Simulation summary

MgInAlO4 (R3m), at 4 GPa
functional: PBEsol
unit-cell parameter a: 3.257 angstrom
unit-cell edge length c: 24.96 angstrom
theoretical density: 5.000 g/cm3
average nearest-neighbor distance ⟨dNN⟩: 1.929 angstrom
minimum first-shell distance around O: 1.848 angstrom
d_max from O to its first coordination shell: 2.159 angstrom

ZnHgSeTe (Pmm2), +1% biaxial strain in the (100) plane
functional: PBE
unit-cell parameter a: 4.319 angstrom
unit-cell parameter b: 4.450 angstrom
unit-cell edge length c: 6.309 angstrom
theoretical density: 6.470 g/cm3
average nearest-neighbor distance ⟨dNN⟩: 2.629 angstrom
minimum first-shell distance around Se: 2.545 angstrom

Al2TeSe, free-standing 2D crystal, +1% biaxial strain in its plane
functional: PBEsol
average nearest-neighbor distance ⟨dNN⟩: 2.527 angstrom
geometric thickness (center to center of the outermost atoms): 5.228 angstrom
minimum first-shell distance around Al: 2.452 angstrom
d_max from Al to its first coordination shell: 2.698 angstrom

hcp In, started as hcp
functional: LDA
transverse sound velocity vt of the polycrystalline aggregate: 0.613 km s⁻¹
Debye temperature from elastic wave velocities: 71.50 K
observed: In (A6 (tetragonal), I4/mmm): transverse speed of sound 710 m/s; In (I4/mmm): Debye temperature 108 K (low-temperature value)